Relaxed structures from a DFT study of these cases:
- an O vacancy with added H and F near the interface of orthorhombic Hf0.5Zr0.5O2(100) on amorphous SiO2
- an O vacancy near the interface of orthorhombic Hf0.5Zr0.5O2(100) on amorphous SiO2

They can include metastable forms and reference structures, such as a clean host or a free molecule. Learned potentials proposed many of the starting structures, and made any amorphous part.

A periodic cell (FHHf25O173Si37Zr25, charge -1, net moment 1 μB), relaxed in r2SCAN:
262
Lattice="11.3069 0 0 0.0483 11.343 0 0 0 25.8547" pbc="T T T"
O 9.675 7.985 0.014
O 11.18 10.261 0.034
O 6.727 1.05 0.135
O 2.87 6.002 0.164
O 4.935 7.641 0.235
O 9.3 1.855 0.256
O 0.335 6.776 0.322
O 7.252 8.835 0.257
O 4.879 4.112 0.387
O 2.435 10.916 0.385
Zr 9.1 4.11 0.939
Zr 2.408 1.835 0.967
Hf 1.085 4.967 0.958
Hf 3.546 9.3 1.088
Zr 11.283 8.601 1.203
Hf 5.902 2.765 1.345
Zr 4.635 5.825 1.306
Zr 6.824 10.691 1.283
Hf 10.45 0.603 1.443
Hf 8.218 7.391 1.407
O 8.789 10.73 1.736
O 4.243 1.586 1.776
O 10.903 3.669 1.817
O 6.588 6.185 1.85
O 1.851 8.431 1.881
O 7.675 3.308 2.412
O 2.011 3.404 2.431
O 5.305 10.075 2.411
O 0.924 1.081 2.476
O 8.885 5.597 2.575
O 9.9 7.917 2.567
O 6.472 1.014 2.73
O 3.184 5.575 2.66
O 4.146 7.905 2.665
O 11.024 10.229 2.69
O 0.683 6.107 2.932
O 5.272 4.024 2.985
O 7.47 8.664 2.964
O 2.995 10.71 3.034
O 9.77 1.608 3.106
Zr 4.589 0.503 3.634
Zr 0.245 2.845 3.627
Zr 2.41 7.32 3.636
Zr 7.048 5.105 3.653
Zr 9.258 9.688 3.74
Hf 7.933 1.8 4.025
Hf 3.412 4.07 4.022
Hf 10.29 6.291 4.023
Hf 5.636 8.582 3.974
Hf 1.24 10.878 4.002
O 3.464 1.976 4.447
O 10.306 4.223 4.507
O 5.806 6.517 4.457
O 1.222 8.786 4.492
O 8.062 11.086 4.517
O 5.039 10.329 5.037
O 0.484 1.282 5.067
O 7.276 3.543 5.053
O 2.736 5.804 5.124
O 9.551 8.083 5.062
O 1.654 3.553 5.211
O 8.455 5.816 5.218
O 6.157 1.283 5.315
O 3.928 8.07 5.264
O 10.696 10.379 5.279
O 4.665 4.238 5.705
O 0.164 6.509 5.713
O 6.943 8.797 5.672
O 2.439 11.069 5.731
O 9.144 1.992 5.758
Zr 2.278 1.805 6.306
Zr 9.094 4.067 6.312
Zr 4.555 6.337 6.298
Zr 0.063 8.626 6.29
Zr 6.823 10.881 6.305
Hf 8.103 7.412 6.602
Hf 3.616 9.666 6.635
Hf 10.351 0.627 6.655
Hf 5.835 2.865 6.664
Hf 1.346 5.125 6.668
O 6.412 6.219 7.101
O 1.913 8.504 7.112
O 4.122 1.704 7.151
O 10.931 3.957 7.163
O 8.665 10.811 7.169
O 9.88 7.941 7.648
O 0.818 1.128 7.686
O 7.607 3.418 7.718
O 3.129 5.644 7.697
O 5.377 10.209 7.66
O 8.759 5.68 7.846
O 11.043 10.211 7.84
O 1.982 3.384 7.884
O 4.255 7.958 7.872
O 6.495 1.134 7.961
O 7.493 8.544 8.325
O 9.732 1.734 8.415
O 5.228 3.936 8.405
O 0.731 6.242 8.35
O 3.018 10.781 8.385
Zr 6.926 5.21 8.937
Zr 2.486 7.418 8.909
Zr 9.221 9.707 8.883
Zr 4.691 0.642 8.976
Zr 0.177 2.87 8.984
Hf 10.191 6.395 9.207
Hf 1.193 10.857 9.246
Hf 7.883 1.937 9.337
Hf 3.399 4.04 9.345
Hf 5.676 8.679 9.297
O 5.669 6.587 9.687
O 1.193 8.766 9.65
O 10.256 4.328 9.8
O 3.465 1.978 9.891
O 8.272 11.267 9.978
O 9.577 8.131 10.239
O 0.482 1.219 10.293
O 2.72 5.829 10.271
O 5.106 10.438 10.256
O 7.256 3.709 10.424
O 8.399 5.957 10.428
O 10.673 10.34 10.359
O 1.568 3.59 10.506
O 6.124 1.444 10.613
O 3.876 8.195 10.568
O 6.965 8.904 10.945
O 11.3 6.522 11.034
O 9.057 2.182 11.077
O 4.617 4.269 11.06
O 2.24 10.825 11.138
Zr 9.052 4.244 11.525
Zr 4.43 6.393 11.484
Zr 0.132 8.654 11.459
Hf 9.793 0.358 11.622
Zr 2.151 1.649 11.585
Zr 6.653 10.937 11.663
Hf 1.205 5.203 11.895
Hf 8.228 7.556 11.859
Hf 5.896 3.047 12.141
O 6.378 6.346 12.175
O 1.818 8.266 12.325
Hf 3.334 9.547 12.313
O 10.914 3.848 12.453
O 8.388 10.867 12.556
O 2.957 5.854 12.847
O 3.606 1.077 12.94
O 9.882 8.249 12.889
O 10.968 10.429 12.917
O 8.813 5.809 13.011
O 5.172 10.391 13.123
H 0.996 1.174 13.169
O 6.178 1.258 13.155
O 1.985 3.342 13.152
O 7.482 3.808 13.241
O 4.62 7.726 13.224
F 10.131 1.642 13.284
Si 0.305 2.594 13.308
O 4.61 3.509 13.632
Si 6.107 7.207 13.595
O 7.294 8.254 13.559
Si 4.854 0.534 13.8
O 0.736 5.879 13.778
Si 10.316 9.384 13.995
Si 7.848 5.148 14.165
O 2.708 9.909 14.192
Si 3.166 3.553 14.339
Si 2.21 6.148 14.336
O 6.516 6 14.645
O 0.281 8.827 14.812
O 0.185 2.813 14.895
O 9.184 9.662 15.123
O 2.857 4.913 15.168
O 2.466 7.474 15.205
Si 1.854 8.981 15.184
O 4.823 0.704 15.43
O 2.917 2.383 15.443
O 8.739 4.988 15.505
O 0.393 0.35 15.999
Si 11.23 1.888 16.166
Si 4.14 1.877 16.355
O 9.544 7.384 16.436
O 9.631 1.818 16.472
O 5.104 3.185 16.565
Si 9.217 8.973 16.604
Si 9.453 5.794 16.728
O 1.766 9.581 16.715
O 10.854 5.051 17.079
Si 0.535 10.541 17.151
O 0.655 2.67 17.386
O 7.542 3.086 17.361
O 7.786 9.147 17.406
O 10.432 9.732 17.388
Si 8.812 2.22 17.798
Si 6.082 3.585 17.785
O 3.684 1.444 17.864
Si 11.156 3.847 18.14
O 8.666 5.609 18.118
O 6.131 5.16 18.197
O 0.762 0.026 18.523
O 8.299 0.894 18.559
O 9.8 3.131 18.717
Si 7.094 8.934 18.882
Si 7.378 5.835 19.026
O 5.602 2.727 19.073
O 5.478 9.063 19.178
Si 4.259 1.863 19.338
O 7.345 7.41 19.32
O 0.723 4.365 19.368
O 1.352 6.924 19.716
Si 8.493 0.093 19.943
O 7.793 10.01 19.869
Si 0.328 10.956 20.005
O 4.664 0.522 20.122
O 0.59 9.38 20.062
O 10.085 11.213 20.251
O 3.324 2.687 20.398
Si 1.209 5.465 20.403
O 7.518 5.097 20.453
O 3.117 8.781 20.458
Si 1.588 8.264 20.597
Si 4.728 8.816 20.616
O 2.663 5.119 20.986
O 1.054 0.439 21.139
O 7.936 0.996 21.143
O 5.117 4.381 21.214
O 5.21 7.455 21.357
Si 3.608 3.917 21.452
Si 4.706 0.173 21.707
Si 6.616 4.649 21.714
O 0.196 5.562 21.667
O 5.145 9.959 21.693
O 1.086 7.975 22.118
O 7.255 3.299 22.303
O 3.295 0.387 22.41
Si 7.249 1.697 22.394
O 5.751 1.109 22.509
Si 1.725 0.649 22.577
Si 0.461 6.651 22.844
O 6.518 5.797 22.856
Si 5.468 7.033 22.904
O 3.425 3.66 23.049
O 1.432 2.135 23.15
O 8.091 1.375 23.747
O 4.09 6.678 23.654
O 10.405 6.791 23.691
O 1.229 10.926 23.682
O 6.16 8.238 23.758
O 1.619 6.216 23.865
Si 2.537 2.85 24.145
Si 2.831 6.947 24.677
O 3.321 1.726 24.982
O 2.661 8.477 25.166
Si 7.924 1.882 25.256
Si 10.187 6.443 25.278
Si 5.866 8.676 25.269
Si 1.132 11.096 25.271
O 1.877 3.584 25.487
O 10.682 4.794 25.519
O 7.438 3.388 25.614
O 5.192 10.101 25.648
O 0.585 1.222 25.791
O 8.635 5.894 25.811

A periodic cell (FHHf25O173Si37Zr25, charge +2), relaxed in r2SCAN:
262
Lattice="11.3069 0 0 0.0483 11.343 0 0 0 25.8547" pbc="T T T"
O 11.165 10.29 0.023
O 2.861 6.015 0.15
O 6.719 1.077 0.157
O 4.938 7.656 0.2
O 7.253 8.845 0.24
O 9.291 1.896 0.292
O 0.323 6.779 0.306
O 4.854 4.108 0.414
O 2.429 10.918 0.359
Zr 2.419 1.847 0.932
Zr 9.104 4.125 0.927
Hf 1.079 4.971 0.905
Hf 3.541 9.283 0.994
Zr 11.281 8.614 1.158
Zr 6.818 10.695 1.247
Zr 4.634 5.851 1.265
Hf 10.456 0.619 1.421
Hf 5.907 2.777 1.356
Hf 8.221 7.403 1.376
O 8.786 10.745 1.736
O 4.245 1.594 1.776
O 10.91 3.696 1.822
O 6.584 6.197 1.851
O 1.85 8.451 1.862
O 7.686 3.328 2.434
O 2.027 3.42 2.443
O 5.308 10.099 2.388
O 0.924 1.101 2.462
O 9.903 7.934 2.539
O 8.891 5.614 2.573
O 4.159 7.925 2.626
O 6.483 1.03 2.748
O 3.222 5.594 2.663
O 11.033 10.239 2.672
O 0.702 6.133 2.934
O 5.289 4.012 3.026
O 7.476 8.679 2.955
O 2.998 10.741 3.041
O 9.781 1.622 3.117
Zr 4.584 0.515 3.596
Zr 0.258 2.863 3.597
Zr 7.052 5.117 3.63
Zr 2.416 7.338 3.579
Zr 9.257 9.709 3.687
Hf 5.636 8.603 3.925
Hf 7.944 1.823 4.01
Hf 3.425 4.083 4.005
Hf 10.299 6.311 3.984
Hf 1.242 10.898 3.962
O 3.486 1.99 4.471
O 10.327 4.249 4.52
O 5.809 6.537 4.467
O 1.234 8.803 4.486
O 8.084 11.107 4.525
O 0.502 1.296 5.049
O 9.569 8.102 5.041
O 5.062 10.347 5.018
O 7.293 3.567 5.076
O 2.747 5.824 5.12
O 1.672 3.564 5.238
O 8.457 5.841 5.207
O 3.932 8.097 5.236
O 10.695 10.402 5.26
O 6.182 1.309 5.36
O 4.68 4.259 5.74
O 0.163 6.527 5.72
O 6.955 8.816 5.664
O 2.451 11.088 5.729
O 9.158 2.025 5.779
Zr 4.576 6.36 6.244
Zr 0.074 8.647 6.232
Zr 2.302 1.804 6.268
Zr 9.107 4.095 6.277
Zr 6.861 10.886 6.261
Hf 10.371 0.644 6.596
Hf 1.346 5.15 6.625
Hf 8.125 7.433 6.556
Hf 3.644 9.683 6.576
Hf 5.864 2.891 6.659
O 6.428 6.24 7.118
O 1.929 8.541 7.106
O 4.134 1.769 7.198
O 10.945 3.973 7.177
O 8.681 10.859 7.185
O 0.814 1.153 7.646
O 9.892 7.973 7.634
O 5.391 10.247 7.638
O 3.141 5.652 7.691
O 7.619 3.45 7.756
O 8.791 5.702 7.832
O 4.279 7.985 7.848
O 11.059 10.227 7.808
O 1.982 3.399 7.945
O 6.533 1.166 8.018
O 7.519 8.582 8.315
O 0.758 6.268 8.356
O 3.052 10.825 8.378
O 9.759 1.763 8.474
O 5.239 3.97 8.497
Zr 2.489 7.471 8.847
Zr 9.246 9.737 8.846
Zr 4.735 0.635 8.926
Zr 6.954 5.25 8.898
Zr 0.15 2.897 8.956
Hf 3.379 4.106 9.244
Hf 10.205 6.45 9.16
Hf 5.705 8.728 9.241
Hf 1.203 10.878 9.151
Hf 7.913 1.954 9.363
O 1.214 8.806 9.639
O 5.669 6.613 9.697
O 10.314 4.377 9.842
O 3.556 1.984 9.991
O 8.344 11.295 10.034
O 0.623 1.264 10.222
O 9.605 8.176 10.229
O 5.186 10.484 10.228
O 2.776 5.867 10.259
O 10.721 10.394 10.335
O 8.406 6 10.392
O 7.27 3.728 10.469
O 3.897 8.299 10.535
O 1.665 3.592 10.649
O 6.228 1.446 10.707
O 6.995 8.936 10.934
O 11.309 6.587 11.013
O 2.256 10.876 11.13
O 9.136 2.228 11.212
O 4.606 4.251 11.179
Zr 4.465 6.579 11.441
Zr 0.145 8.699 11.437
Zr 2.283 1.591 11.47
Zr 9.04 4.321 11.501
Hf 9.84 0.368 11.603
Zr 6.705 10.903 11.7
Hf 1.251 5.321 11.803
Hf 8.242 7.584 11.837
H 4.014 4.197 11.957
Hf 6.054 2.953 12.196
O 6.378 6.388 12.166
O 1.854 8.223 12.268
Hf 3.327 9.572 12.342
O 10.903 3.982 12.474
O 8.424 11.038 12.633
F 0.222 1.549 12.738
O 3.048 5.788 12.814
O 9.888 8.262 12.858
O 10.964 10.431 12.928
O 3.505 0.943 12.969
O 8.797 5.835 12.994
O 5.177 10.366 13.115
O 6.129 1.236 13.238
O 4.63 7.777 13.209
O 1.928 3.203 13.301
O 7.53 3.803 13.293
Si 0.311 3.029 13.515
O 4.531 3.384 13.536
O 7.302 8.305 13.531
Si 6.125 7.248 13.592
Si 4.809 0.47 13.841
O 0.841 5.747 13.774
Si 10.329 9.356 14.007
Si 7.864 5.18 14.185
O 2.691 9.875 14.191
Si 2.315 6.087 14.319
Si 3.205 3.458 14.434
O 6.52 6.03 14.629
O 0.307 8.739 14.754
O 11.021 2.687 14.902
O 9.208 9.644 15.129
O 2.946 4.861 15.172
O 2.52 7.426 15.162
Si 1.859 8.915 15.183
O 4.753 0.616 15.457
O 2.878 2.301 15.502
O 8.761 5.002 15.496
O 0.385 0.289 15.97
Si 11.07 1.748 16.242
Si 4.112 1.785 16.424
O 9.537 7.378 16.436
O 5.062 3.115 16.531
O 9.521 1.548 16.623
Si 9.211 8.965 16.627
O 1.771 9.514 16.696
Si 9.448 5.796 16.753
O 10.843 5.032 17.069
Si 0.558 10.488 17.154
O 0.564 2.638 17.318
O 7.506 3.069 17.3
O 7.784 9.155 17.412
O 10.453 9.699 17.386
Si 6.047 3.57 17.749
O 3.675 1.368 17.92
Si 8.698 2.166 17.873
Si 11.101 3.817 18.134
O 6.104 5.149 18.125
O 8.645 5.582 18.115
O 0.882 11.331 18.493
O 8.064 0.948 18.701
O 9.743 3.103 18.696
Si 7.079 8.918 18.891
O 5.568 2.741 19.046
Si 7.334 5.808 19
O 5.469 9.081 19.183
O 0.694 4.316 19.345
O 7.299 7.379 19.28
Si 4.268 1.841 19.382
O 1.291 6.901 19.681
O 7.823 9.941 19.896
Si 8.455 0.054 19.988
Si 0.327 10.95 19.971
O 0.553 9.37 20.061
O 10.084 11.273 20.077
O 4.744 0.537 20.175
O 3.297 2.658 20.405
O 7.474 5.05 20.411
Si 1.173 5.439 20.372
O 3.088 8.743 20.407
Si 1.556 8.238 20.565
Si 4.695 8.796 20.605
O 2.636 5.105 20.939
O 1.019 0.439 21.12
O 5.087 4.362 21.19
O 7.979 0.849 21.285
O 5.194 7.431 21.33
Si 3.577 3.913 21.432
O 0.174 5.526 21.648
Si 6.59 4.604 21.686
O 5.077 9.92 21.716
Si 4.705 0.147 21.752
O 1.084 7.94 22.094
O 7.22 3.24 22.255
O 3.273 0.405 22.395
Si 7.243 1.646 22.44
Si 1.701 0.652 22.551
O 5.756 1.037 22.598
O 6.505 5.755 22.828
Si 0.447 6.623 22.813
Si 5.47 7.005 22.871
O 3.397 3.677 23.034
O 1.408 2.134 23.14
O 4.089 6.668 23.638
O 10.394 6.78 23.667
O 6.181 8.203 23.727
O 1.21 10.929 23.662
O 8.109 1.401 23.793
O 1.599 6.19 23.852
Si 2.518 2.852 24.115
Si 2.818 6.931 24.633
O 3.311 1.737 24.965
O 2.647 8.465 25.134
Si 10.177 6.449 25.248
Si 5.882 8.678 25.22
Si 1.121 11.113 25.244
Si 7.918 1.912 25.281
O 1.869 3.587 25.472
O 10.671 4.795 25.503
O 7.421 3.414 25.645
O 5.204 10.104 25.604
O 0.583 1.238 25.784
O 8.63 5.905 25.805
O 9.671 7.996 25.84

A periodic cell (FHHf25O173Si37Zr25, charge +2), relaxed in r2SCAN:
262
Lattice="11.3069 0 0 0.0483 11.343 0 0 0 25.8547" pbc="T T T"
O 11.154 10.281 0.011
O 6.712 1.081 0.132
O 2.843 6.011 0.124
O 4.92 7.666 0.217
O 9.285 1.898 0.298
O 0.322 6.774 0.272
O 7.244 8.846 0.257
O 2.414 10.917 0.343
O 4.85 4.118 0.391
Zr 2.401 1.839 0.93
Zr 9.095 4.12 0.919
Hf 1.068 4.97 0.895
Hf 3.529 9.292 1.001
Zr 11.273 8.602 1.142
Zr 6.806 10.706 1.233
Hf 5.894 2.78 1.33
Zr 4.612 5.849 1.259
Hf 10.448 0.608 1.407
Hf 8.216 7.392 1.364
O 8.771 10.74 1.727
O 4.233 1.599 1.766
O 10.904 3.696 1.809
O 6.567 6.195 1.835
O 1.838 8.45 1.858
O 0.91 1.092 2.438
O 7.666 3.329 2.412
O 5.304 10.094 2.38
O 2.011 3.411 2.455
O 9.894 7.93 2.523
O 8.877 5.613 2.565
O 4.138 7.926 2.637
O 6.47 1.029 2.727
O 3.198 5.589 2.656
O 11.019 10.23 2.663
O 0.686 6.14 2.919
O 5.267 4.018 3.007
O 7.47 8.655 2.965
O 2.99 10.742 3.016
O 9.769 1.625 3.095
Zr 4.578 0.519 3.583
Zr 0.241 2.86 3.589
Zr 7.03 5.124 3.613
Zr 2.398 7.331 3.583
Zr 9.236 9.699 3.678
Hf 5.625 8.598 3.923
Hf 1.235 10.885 3.941
Hf 7.933 1.822 3.984
Hf 3.412 4.084 4.01
Hf 10.288 6.313 3.979
O 3.478 1.99 4.466
O 10.313 4.255 4.492
O 5.793 6.535 4.462
O 1.233 8.799 4.491
O 8.075 11.112 4.512
O 0.49 1.28 5.003
O 7.276 3.566 5.049
O 9.558 8.097 5.035
O 5.044 10.346 5.006
O 2.73 5.823 5.131
O 8.435 5.85 5.199
O 10.691 10.377 5.248
O 6.149 1.309 5.337
O 1.671 3.556 5.282
O 3.93 8.095 5.257
O 9.15 2.037 5.739
O 4.677 4.27 5.728
O 0.159 6.522 5.721
O 6.936 8.823 5.662
O 2.454 11.094 5.713
Zr 9.075 4.109 6.242
Zr 0.066 8.635 6.241
Zr 2.293 1.785 6.261
Zr 4.567 6.357 6.257
Zr 6.82 10.894 6.26
Hf 10.339 0.623 6.531
Hf 5.861 2.892 6.641
Hf 8.105 7.453 6.557
Hf 3.639 9.687 6.581
Hf 1.348 5.153 6.665
O 10.915 3.991 7.133
O 6.418 6.26 7.125
O 1.919 8.567 7.117
O 8.653 10.855 7.145
O 4.087 1.837 7.236
O 0.768 1.16 7.573
O 9.861 8.005 7.63
O 5.362 10.266 7.636
O 7.62 3.458 7.725
O 3.149 5.656 7.721
O 8.784 5.713 7.83
O 11.037 10.254 7.823
O 4.261 8.005 7.878
O 6.49 1.191 7.996
O 1.902 3.452 8.104
O 0.741 6.334 8.346
O 7.497 8.612 8.324
O 9.699 1.72 8.4
O 3.024 10.864 8.387
O 5.266 3.97 8.457
Zr 11.315 2.854 8.86
Zr 6.966 5.25 8.905
Zr 2.479 7.499 8.861
Zr 9.204 9.818 8.854
Zr 4.688 0.682 8.972
Hf 10.183 6.509 9.136
Hf 1.186 10.934 9.144
Hf 3.464 4.061 9.284
Hf 5.694 8.735 9.268
Hf 7.863 1.96 9.358
O 1.194 8.854 9.648
O 5.685 6.622 9.713
O 10.415 4.415 9.838
O 8.261 11.315 10.015
O 0.765 1.396 10.129
O 3.512 1.957 10.103
O 9.577 8.274 10.226
O 5.165 10.494 10.219
O 2.706 5.887 10.28
O 7.335 3.744 10.436
O 8.441 6.011 10.391
O 10.708 10.535 10.36
O 3.886 8.221 10.592
O 6.194 1.497 10.659
O 11.184 6.67 10.995
O 6.973 8.946 10.961
O 9.224 2.263 11.139
O 2.054 3.712 11.135
O 4.647 4.321 11.108
O 2.186 10.774 11.26
Zr 0.085 8.783 11.41
Zr 9.122 4.322 11.495
Zr 4.505 6.414 11.46
H 2.933 3.876 11.564
Hf 9.902 0.45 11.729
Zr 2.167 1.488 11.703
Zr 6.698 10.957 11.672
Hf 1.285 5.657 11.832
Hf 8.223 7.584 11.827
Hf 5.949 3.039 12.15
O 6.414 6.365 12.177
O 1.737 7.941 12.224
O 11.07 4.184 12.448
Hf 3.309 9.383 12.357
F 0.246 1.427 12.605
O 8.415 11.096 12.635
O 9.873 8.206 12.854
O 2.977 5.82 13.008
O 8.817 5.806 13.006
O 10.957 10.34 12.969
O 3.438 0.949 13.133
O 6.058 1.213 13.142
O 5.091 10.334 13.059
O 4.627 7.699 13.23
O 7.505 3.792 13.258
O 7.297 8.286 13.543
O 1.938 3.188 13.583
O 4.581 3.362 13.606
Si 6.135 7.218 13.607
Si 4.807 0.426 13.845
Si 0.451 3.832 13.872
Si 10.291 9.272 14.026
Si 7.858 5.142 14.175
O 0.858 5.426 14.22
O 2.61 9.675 14.172
Si 3.295 3.374 14.549
Si 2.419 5.966 14.564
O 6.52 5.999 14.637
O 10.929 2.83 14.769
O 0.233 8.605 14.799
O 9.153 9.604 15.111
Si 1.768 8.841 15.256
O 3.15 4.786 15.358
O 2.424 7.341 15.353
O 4.857 0.514 15.472
O 8.757 5 15.503
O 3.005 2.218 15.628
O 0.351 0.359 15.876
Si 11.07 1.853 16.081
O 9.546 1.632 16.544
Si 4.249 1.667 16.488
O 9.482 7.386 16.489
O 5.208 2.987 16.603
Si 9.151 8.979 16.63
O 1.672 9.585 16.696
Si 9.423 5.796 16.775
O 0.624 2.726 17.14
O 10.85 5.076 17.057
Si 0.462 10.598 17.106
O 10.374 9.778 17.349
O 7.605 3.06 17.447
O 7.726 9.173 17.411
Si 6.123 3.502 17.844
Si 8.827 2.141 17.896
O 3.803 1.248 17.984
Si 11.19 3.834 18.073
O 8.66 5.536 18.15
O 6.119 5.088 18.193
O 0.664 0.126 18.448
O 8.297 0.857 18.692
O 9.899 3.06 18.701
Si 7.076 8.907 18.908
Si 7.351 5.781 19.038
O 5.65 2.665 19.138
O 5.479 9.074 19.239
O 0.816 4.322 19.264
O 7.306 7.36 19.255
Si 4.341 1.77 19.448
O 1.373 6.89 19.653
O 0.717 9.398 19.877
O 7.856 9.903 19.909
Si 0.365 10.956 19.954
Si 8.577 11.337 20.035
O 4.792 0.475 20.264
Si 1.237 5.428 20.339
O 10.132 11.134 20.31
O 3.352 2.614 20.434
O 7.512 5.065 20.469
Si 1.592 8.238 20.53
O 3.14 8.698 20.509
Si 4.744 8.765 20.675
O 2.679 5.077 20.941
O 1.139 0.415 21.073
O 5.123 4.347 21.21
O 7.95 0.845 21.252
Si 3.616 3.887 21.444
O 5.271 7.391 21.359
O 0.205 5.523 21.591
Si 6.619 4.585 21.726
Si 4.748 0.098 21.84
O 5.129 9.871 21.804
O 0.968 7.986 22.014
O 7.246 3.214 22.276
O 3.313 0.356 22.472
Si 1.738 0.629 22.544
Si 7.269 1.621 22.454
O 5.794 1.002 22.675
Si 0.423 6.638 22.757
O 6.521 5.71 22.892
Si 5.503 6.971 22.908
O 3.422 3.671 23.047
O 1.439 2.118 23.117
O 10.377 6.746 23.632
O 1.188 10.922 23.641
O 4.103 6.67 23.651
O 8.162 1.378 23.791
O 1.603 6.252 23.784
O 6.216 8.168 23.762
Si 2.527 2.844 24.114
Si 2.812 6.945 24.618
O 3.315 1.735 24.975
O 2.643 8.474 25.13
Si 10.169 6.438 25.222
Si 5.876 8.673 25.234
Si 1.107 11.107 25.226
Si 7.925 1.908 25.268
O 1.859 3.58 25.463
O 10.665 4.788 25.489
O 7.421 3.41 25.619
O 5.199 10.104 25.594
O 0.569 1.233 25.762
O 8.623 5.896 25.792
O 9.664 7.984 25.817
